{"formula": "titanium carbide (TiC)", "sg": "Fm-3m, #225", "case": "vacancy-assisted Cu migration, substituting for Ti, as a complex with a vacant Ti site", "xc": "r2SCAN", "remark": "this method missed its lab check; a lower path may be missing", "activation energy for diffusion with a frozen-in vacancy concentration [eV]": 2.28}
{"formula": "Ti2AlC", "sg": "P63/mmc, #194", "case": "vacancy-assisted Ru migration, substituting for Al, as a complex with a vacant Al site", "xc": "RPBE on r2SCAN geometries", "remark": "the same calculation in r2SCAN missed its lab check; a lower path may be missing", "activation energy for diffusion with a frozen-in vacancy concentration [eV]": 0.55}
{"formula": "copper dialuminide (CuAl2)", "sg": "I4/mcm, #140", "case": "vacancy-assisted Zr migration, substituting for Al, as a complex with a vacant Al site", "xc": "RPBE on r2SCAN geometries", "remark": "the same calculation in r2SCAN missed its lab check; an upper bound", "activation energy for diffusion with a frozen-in vacancy concentration [eV]": 0.70}
{"formula": "TiAlN2", "sg": "I41/amd, #141", "case": "vacancy-assisted Ni migration, atomically ordered alloy, impurity substituting for nitrogen and paired with a vacant nitrogen site", "xc": "PBEsol on r2SCAN geometries", "remark": "the same calculation in r2SCAN missed its lab check", "activation energy for diffusion with a frozen-in vacancy concentration [eV]": 2.60}
{"formula": "NbC", "sg": "Fm-3m", "case": "Al migration by the vacancy mechanism, on C's site, paired with a vacancy of C", "xc": "RPBE on r2SCAN geometries", "remark": "the same calculation in r2SCAN missed its lab check; the ideal crystal is unstable in this method", "activation energy for diffusion with a frozen-in vacancy concentration [eV]": 1.95}
{"formula": "V2AlC", "sg": "P63/mmc", "case": "Cu migration by the vacancy mechanism, on Al's site, paired with a vacancy of Al", "xc": "optB86b-vdW on r2SCAN geometries", "remark": "the same calculation in r2SCAN missed its lab check", "activation energy for diffusion with a frozen-in vacancy concentration [eV]": 0.90}
{"formula": "titanium nitride (TiN)", "sg": "Fm-3m, #225", "case": "vacancy-assisted Li migration, substituting for Ti, as a complex with a vacant Ti site", "xc": "RPBE on r2SCAN geometries", "remark": "the same calculation in r2SCAN missed its lab check", "activation energy for diffusion with a frozen-in vacancy concentration [eV]": 3.09}
{"formula": "titanium silicon carbide (Ti3SiC2)", "sg": "P63/mmc, #194", "case": "vacancy-assisted Cu migration, substituting for Si, as a complex with a vacant Si site", "xc": "RPBE on r2SCAN geometries", "remark": "the same calculation in r2SCAN missed its lab check", "activation energy for diffusion with a frozen-in vacancy concentration [eV]": 0.78}
{"formula": "hafnium nitride (HfN)", "sg": "Fm-3m, #225", "case": "vacancy-assisted Ru migration, substituting for Hf, as a complex with a vacant Hf site", "xc": "optB86b-vdW on r2SCAN geometries", "remark": "the same calculation in r2SCAN missed its lab check; a lower path may be missing", "activation energy for diffusion with a frozen-in vacancy concentration [eV]": 2.72}
{"formula": "Al3Sc", "sg": "Pm-3m", "case": "Ta migration by the vacancy mechanism, on Al's site, paired with a vacancy of Al", "xc": "r2SCAN", "remark": "this method missed its lab check; sensitive to the numerical settings", "activation energy for diffusion with a frozen-in vacancy concentration [eV]": 1.45}
{"formula": "ruthenium aluminide (RuAl)", "sg": "Pm-3m, #221", "case": "vacancy-assisted Ag migration, substituting for Al, as a complex with a vacant Al site", "xc": "optB86b-vdW on r2SCAN geometries", "remark": "the same calculation in r2SCAN missed its lab check; a structure wasn't relaxed in its final electronic state; a lower, disordered structure isn't counted; an upper bound; the vacancy wasn't relaxed in its final electronic state", "activation energy for diffusion with a frozen-in vacancy concentration [eV]": 2.90}
{"formula": "niobium nitride (NbN)", "sg": "P-6m2, #187", "case": "vacancy-assisted Co migration, substituting for Nb, as a complex with a vacant Nb site", "xc": "optB86b-vdW on r2SCAN geometries", "remark": "the same calculation in r2SCAN missed its lab check", "activation energy for diffusion with a frozen-in vacancy concentration [eV]": 2.05}
{"formula": "NiAl", "sg": "Pm-3m", "case": "Mn migration by the vacancy mechanism, on Al's site, paired with a vacancy of Al", "xc": "optB86b-vdW on r2SCAN geometries", "remark": "the same calculation in r2SCAN missed its lab check", "activation energy for diffusion with a frozen-in vacancy concentration [eV]": 2.08}
{"formula": "TaC", "sg": "Fm-3m", "case": "Au migration by the vacancy mechanism, on C's site, paired with a vacancy of C", "xc": "r2SCAN", "remark": "this method missed its lab check", "activation energy for diffusion with a frozen-in vacancy concentration [eV]": 3.43}
{"formula": "TaN", "sg": "P-6m2", "case": "Al migration by the vacancy mechanism, on Ta's site, paired with a vacancy of Ta", "xc": "optB86b-vdW on r2SCAN geometries", "remark": "the same calculation in r2SCAN missed its lab check; a structure wasn't relaxed in its final electronic state", "activation energy for diffusion with a frozen-in vacancy concentration [eV]": 2.83}
{"formula": "MoSi2", "sg": "I4/mmm", "case": "Sn migration by the vacancy mechanism, on Si's site, paired with a vacancy of Si", "xc": "PBEsol on r2SCAN geometries", "remark": "the same calculation in r2SCAN missed its lab check; may not be converged with the cell's size", "activation energy for diffusion with a frozen-in vacancy concentration [eV]": 0.34}
{"formula": "titanium disilicide (TiSi2)", "sg": "Fddd, #70", "case": "vacancy-assisted Hf migration, Ti-site substitutional–vacancy pair, vacancy also on the Ti site, a shortest and c longest axis", "xc": "r2SCAN", "remark": "this method missed its lab check; an upper bound", "activation energy for diffusion with a frozen-in vacancy concentration [eV]": 3.93}
{"formula": "molybdenum phosphide (MoP)", "sg": "P-6m2, #187", "case": "vacancy-assisted Al migration, substituting for P, as a complex with a vacant P site", "xc": "RPBE on r2SCAN geometries", "remark": "the same calculation in r2SCAN missed its lab check", "activation energy for diffusion with a frozen-in vacancy concentration [eV]": 1.83}
{"formula": "iridium oxide (IrO2)", "sg": "P42/mnm, #136", "case": "vacancy-assisted Ru migration, substituting for Ir, as a complex with a vacant Ir site", "xc": "r2SCAN", "remark": "this method missed its lab check; a lower path may be missing", "activation energy for diffusion with a frozen-in vacancy concentration [eV]": 4.72}
{"formula": "tungsten disilicide (WSi2)", "sg": "I4/mmm, #139", "case": "vacancy-assisted Mo migration, substituting for W, as a complex with a vacant W site", "xc": "PBEsol on r2SCAN geometries", "remark": "the same calculation in r2SCAN missed its lab check; may not be converged with the cell's size; a structure wasn't relaxed in its final electronic state; an upper bound", "activation energy for diffusion with a frozen-in vacancy concentration [eV]": 6.99}
{"formula": "RuTi", "sg": "Pm-3m, #221", "case": "vacancy-assisted Al migration, substituting for Ti, as a complex with a vacant Ti site", "xc": "RPBE on r2SCAN geometries", "remark": "the same calculation in r2SCAN missed its lab check; an upper bound", "activation energy for diffusion with a frozen-in vacancy concentration [eV]": 2.66}
{"formula": "tantalum disilicide (TaSi2)", "sg": "P6222, #180", "case": "vacancy-assisted Ti migration, substituting for Ta, as a complex with a vacant Ta site", "xc": "r2SCAN", "remark": "this method missed its lab check; an upper bound", "activation energy for diffusion with a frozen-in vacancy concentration [eV]": 5.68}
{"formula": "cobalt disilicide (CoSi2)", "sg": "Fm-3m, #225", "case": "vacancy-assisted Cu migration, substituting for Si, as a complex with a vacant Si site", "xc": "PBEsol on r2SCAN geometries", "remark": "the same calculation in r2SCAN missed its lab check; a structure wasn't relaxed in its final electronic state", "activation energy for diffusion with a frozen-in vacancy concentration [eV]": 1.29}
{"formula": "Nb4N3", "sg": "I4/mmm, #139", "case": "vacancy-assisted Al migration, substituting for Nb, as a complex with a vacant Nb site", "xc": "PBEsol on r2SCAN geometries", "remark": "the same calculation in r2SCAN missed its lab check", "activation energy for diffusion with a frozen-in vacancy concentration [eV]": 3.26}